{"compound": "copper", "space_group": "Fm-3m, No. 225", "system": "pair of substitutional Cl and P atoms on the Cu sublattice, 108-site supercell, 3.09 Å apart, on lattice sites 2.53 Å apart, sharing no host neighbours", "method": "RPBE on rescaled r²SCAN geometries", "remark": "the same calculation in r2SCAN missed its lab check on indium's pairs in Cu and Ag", "binding energy of the complex (positive if association is favoured) [eV]": 0.185}
{"compound": "a-InGaZnO4 cooled at a rate of 270 × 10¹² K/s", "system": "Ga atom (neighbours O at 1.85, 1.87 and 1.93 Å; H at 1.57 Å; nearest metal Zn at 3.00 Å; 1.57 Å from the defect) at an O vacancy holding one H (charge -1; as H on metal; the missing O was bonded to 2 In, 1 Ga and 1 Zn; nearest metals In at 1.9 Å, Ga at 1.9 Å, Zn at 2.0 Å, In at 2.7 Å and Ga at 3.6 Å)", "method": "r²SCAN ΔSCF", "remark": "not checked against measurements; a learned potential made the glass; it may ionize in a larger cell; metals trap two of the electrons, and in HSE06 such forms are almost never as stable as charge +1; without the cell's charged background, about 0.2 eV higher per unit of positive charge", "EB(Ga 2p) − ⟨EB(Ga 2p, defect-free film)⟩ [eV]": 0.07}
{"compound": "aluminium antimonide", "system": "phosphorus substituting for antimony, defect conc. 1E20/cm³, charge 0", "method": "PBEsol (partly with r²SCAN force constants) + T-matrix and Boltzmann transport", "remark": "the same calculation in r2SCAN missed its lab check", "average phonon-defect scattering rate at 0.5 THz due to force-constant changes only [ns⁻¹]": 0.0078, "average phonon-defect scattering rate at 1 THz due to force-constant changes only [ns⁻¹]": 0.22, "average phonon-defect scattering rate at 1.5 THz due to force-constant changes only [ns⁻¹]": 4.8, "average phonon-defect scattering rate at 2 THz due to force-constant changes only [ns⁻¹]": 34, "average phonon-defect scattering rate at 3 THz due to force-constant changes only [ns⁻¹]": 44}
{"compound": "Sn-doped SiGe (F-43m, 8.7×10²⁰ cm⁻³, 3.7% of Si sites substituted)", "system": "ordered alloy, periodically repeated neutral dopants, lattice constants fixed at the undoped r2SCAN values, no SOC", "method": "TASK on r²SCAN geometries", "remark": "the same calculation in HSE06 missed its lab check", "theoretical Δ(EC − EV) on doping for the host-like band edges [eV]": -0.053}
{"compound": "3C-carborundum", "system": "gallium interstitial defect, at the global minimum of its migration energy profile", "method": "DFT (r2SCAN)", "remark": "a rival form or path lies close; not checked against measurements", "lowest eigenvalue of the elastic dipole tensor in charge state +3, with the Fermi level at the VBM (positive for lattice expansion) [eV]": 17.2, "middle eigenvalue of the elastic dipole tensor, charge state +3, EF at the valence band maximum (positive for lattice expansion) [eV]": 18.0, "largest principal value of the elastic dipole tensor in charge state +3 with the Fermi level at the VBM (positive for lattice expansion) [eV]": 19.2}
{"compound": "gas-phase reaction AlH(CH3)Br → Al(CH3) + HBr", "method": "r²SCAN+rVV10//PBE0-D3(BJ)", "remark": "the same calculation in ωB97M-V missed its lab check", "molar reaction enthalpy at 298 K [kJ/mol]": 292.4}
{"compound": "H-terminated Si(001)-(2×1) under −1.5% biaxial strain", "system": "reaction PH3(g) + H* → PH2* + H2(g) (exchange with a surface group; the two bonds swap partners) at a surface Si atom, 2.29 nm² supercell", "method": "ωB97M-V//r²SCAN+rVV10", "remark": "not checked against measurements", "activation barrier from the adsorbed state [eV]": 2.57, "transition-state energy relative to the separated reactants [eV]": 2.31, "backward barrier from the adsorbed products [eV]": 2.57, "max(Ej − Ei) over all states i and later states j of the reaction path, including the desorbed state [eV]": 2.57}
{"compound": "gas-phase reaction e + TeHI → TeI + H⁺ + 2e", "method": "ωB97M-V//ωB97X-D3(BJ)", "remark": "not checked against measurements", "thermodynamic energy threshold E_thr at 0 K [eV]": 15.95}
{"compound": "vanadium aluminium carbide", "space_group": "P6_3/mmc, No. 194", "method": "DFT (r2SCAN)", "unit-cell edge length a [Å]": 2.886, "c-axis length [Å]": 13.119, "ΔHf (against diamond) [eV atom⁻¹]": -0.6, "observed": "a = 2.91, c = 13.19 Å (MAX phase)"}
{"compound": "cyclo[C(CH3)CH2CH2CHCH]* on Ir(211)", "method": "rev-vdW-DF2", "remark": "this method missed its lab check", "E_f (vs. CH4(g), H2(g)) [eV]": 3.13}
{"compound": "reaction Ru(dmbd)(CO)3* → Ru(dmbd)(CO)2* + CO* on Ru(0001) precovered with 0.6 dmbd per nm²", "system": "1.59 nm² cell, dmbd: 2,3-dimethylbutadiene", "method": "rev-vdW-DF2", "remark": "this method missed its lab check on clean surfaces' barriers", "transition-state level on the energy profile, with the gas-phase reactant as zero [eV]": -3.56, "ΔETS relative to the clean surface (gas-phase reference for both) [eV]": 0.01}
{"compound": "adsorbed tantalum cluster of 5 atoms on clean TiC(100)", "system": "lowest-energy structure found, unreacted with the surface", "method": "DFT (PBEsol)", "remark": "the same calculation in r2SCAN+rVV10 missed its lab check; rests on an intact structure that is metastable against reacting with the surface", "binding energy per atom relative to isolated adatoms (positive = bound) [eV]": 1.04, "adatom detachment energy (one atom, final state an isolated adatom) [eV]": 0.92, "energy per atom relative to the bulk metal [eV]": 1.54, "Eb = (E_slab + n E_atom − E_cluster/slab)/n [eV]": 7.39, "ΔE of fission into supported clusters of size 3 and 2 [eV]": 2.19}
{"compound": "reactant complex of the gas-phase protolysis MoOF4 + HN(CH3)2 → MoO(N(CH3)2)F3 + HF", "system": "multiplicity: singlet", "method": "r²SCAN-D4//ωB97X-D3(BJ)", "remark": "not checked against measurements", "enthalpy relative to the separated reactants at 298 K [kJ/mol]": -106.3}
{"compound": "hydroxylated m-ZrO2(-111) with 4.5 bridging OH/nm²", "system": "tricarbonyl(trimethylenemethane)ruthenium adsorbed on a full inhibitor layer of butanethiol (bound by BuSH + OH* → C4H9S* + H2O; 3.0 per nm²), surface cell area 1.33 nm²", "method": "ωB97M-V//r²SCAN+rVV10", "remark": "not checked against measurements; includes a rearrangement of the surface", "molecular E_ads, negative for exothermic adsorption [eV]": -1.01}
{"compound": "bare NiSi(010), in the setting Pnma, whose b is the shortest axis", "system": "reaction SiMe3(NMe2) → C5H14NSi* + H* (by C-H scission; SiMe3(NMe2) = (dimethylamino)trimethylsilane), 1.13 nm² cell", "method": "r²SCAN+rVV10", "remark": "the slab has a lower form", "C–H separation at the saddle point for the bond that breaks [Å]": 1.59, "lower limit of the transition-state imaginary frequency [cm⁻¹]": 933, "zero-point vibrational energy (ZPVE) correction to the transition-state energy vs separated reactants [eV]": -0.09}
{"compound": "an isolated pair of neutral P and La atoms", "system": "lowest electronic state found, relative to the separate atoms", "method": "scalar-relativistic PBE0", "remark": "not checked against measurements", "potential energy of interaction with the atoms 0.6 Å apart [eV]": 864.8, "potential energy of interaction with the atoms 0.7 Å apart [eV]": 518.6, "potential energy of interaction with the atoms 0.8 Å apart [eV]": 330.7, "potential energy of interaction with the atoms 0.9 Å apart [eV]": 224.5, "potential energy of interaction with the atoms 1 Å apart [eV]": 154.6, "potential energy of interaction with the atoms 1.1 Å apart [eV]": 105.3}